Calculated properties

Crystal & Space group & Method & γ_surf [J m-2] \\
\hline
Cl3LiPb (110) & Cmcm, no. 63 & r2SCAN+rVV10 & 0.36 \\